Crystal & Case & Functional & Remark & Result \\
\hline
low-density non-crystalline InGaZnO4 (mass density 5.53 g/cm³) & Ga atom (bonded to 4 O; 3.51 Å from the defect) at interstitial H (charge -1; as H on metal; nearest metals In at 1.7 Å, Ga at 2.9 Å, In at 2.9 Å, Ga at 3.4 Å and Ga at 3.5 Å) & LAK on r²SCAN geometries & such values missed their lab check; a learned potential made the glass; usually not the lowest form at this charge; includes a lasting rearrangement of the glass & C_Q(⁷¹Ga) 18.4 MHz \\
amorphous multicomponent oxide with In, Ga and Zn cations in a mole ratio of 1:3:2 & Ga atom (bonded to 5 O; 3.14 Å from the defect) at interstitial H (charge +1; as a hydroxyl; nearest metals Zn at 2.4 Å, In at 2.5 Å, In at 2.8 Å, Ga at 2.9 Å and Zn at 2.9 Å) & DFT-r2SCAN & such values missed their lab check; a learned potential made the glass; the sign means little, as η is near 1 & C_Q(⁷¹Ga) 19.4 MHz; electric-field-gradient (EFG) asymmetry η 1 \\
glassy Ga2O3 & Ga atom (bonded to 6 O; to 5 O without the defect; 1.68 Å from the defect) at an O vacancy (charge +2; the missing O was bonded to 3 Ga; nearest metals Ga at 1.7 Å, Ga at 2.0 Å, Ga at 2.0 Å, Ga at 3.0 Å and Ga at 3.5 Å) & DFT-r2SCAN & such values missed their lab check; a learned potential made the glass; includes a lasting rearrangement of the glass & C_Q(⁷¹Ga) -25.8 MHz; electric-field-gradient (EFG) asymmetry η 0.69 \\
amorphous ternary oxide containing gallium and zinc in a mole ratio of 2 to 1 & Ga atom (bonded to 4 O at 1.83 to 1.91 Å), defect-free quenched configuration #1 & LAK on r²SCAN geometries & such values missed their lab check; a learned potential made the glass & C_Q(⁷¹Ga) -9.6 MHz \\
amorphous multicomponent oxide with In, Ga and Zn cations in a mole ratio of 4:2:3 & Ga atom (bonded to 5 O; 4.00 Å from the defect) at interstitial H (charge -1; as a hydroxyl; nearest metals Zn at 2.3 Å, Ga at 2.3 Å, Zn at 2.6 Å, Zn at 2.7 Å and In at 2.7 Å) & DFT-r2SCAN & such values missed their lab check; a learned potential made the glass; metals trap two of the electrons, and in HSE06 such forms are almost never as stable as charge +1 & C_Q(⁷¹Ga) 15.3 MHz; electric-field-gradient (EFG) asymmetry η 0.29 \\
amorphous multicomponent oxide with In, Ga and Zn cations in a mole ratio of 1:2:1 & Ga atom (bonded to 4 O at 1.83 to 1.87 Å), defect-free quenched configuration #2 & DFT-r2SCAN & such values missed their lab check; a learned potential made the glass & C_Q(⁷¹Ga) -14.9 MHz; electric-field-gradient (EFG) asymmetry η 0.74 \\